DFT results

DFT-r2SCAN run on Zr2SSe2Te (P3m1) (remark: doubtful: it includes the strain energy of another functional's geometry) finished: E_form = -1.50 eV/atom
DFT-HSE06 run on Ca2SeH2 (P-3m1) finished: E_form = -1.20 eV/atom